Simulation summary

When the band of the bend of CH bonded to two C and Ru (mixed with the C-C stretch of CH bonded to two C and Ru; the highest in wavenumber of 5 such; 2 modes per cell) at the reacting site after the step O-H* + RuCp2 → O-Ru(C5H5)* + CpH on α-cristobalite SiO2(101) slab bearing 4.9 single silanols (≡Si-OH) per square nanometer of surface (slab model with a cell area of 1.6 nm²) is calculated with PBEsol (remark: not checked against measurements; the product may have lower forms; rough, from few k-points), the IR band intensity per simulation cell (sum over both field directions parallel to the surface) is 2.9 km/mol.
We ran PBEsol on the band of the scissor of NH2 bonded to two Si (one mode per cell) at the reacting site before the step N-MoF5* + N2H4 → N-MoF4(NHNH2)* + HF (earlier: MoF6 binds at N-H and loses F as HF; one surface proton had also moved) on (0001) face of beta-Si3N4 carrying 6.0 NH2 sites and 6.0 NH sites per nm² (slab model with a cell area of 1.5 nm²) (remark: not checked against measurements) and found that its IR intensity per cell with the field normal to the surface is 11 km/mol.
When the band of the Sb-H stretch of SbH2 bonded to Si (2 modes per cell) at the reacting site after the step SbH3(g) → SbH2* + H* (at two bonded surface atoms (bare Si and bare Si)) on otherwise H-covered Si(110) (1.3 nm² cell) is calculated with PBEsol (remark: not checked against measurements; the product may have lower forms), the IR intensity per cell with the field normal to the surface is 26 km/mol.